When Ta3Nb2Si3C2 (space group Imm2) is calculated with DFT (r2SCAN) (remark: doubtful: it includes the strain energy of another functional's geometry), the mixing energy relative to Ta3Nb2C5 and Ta3Nb2Si5 in the Immm structure is 186.0 meV atom⁻¹.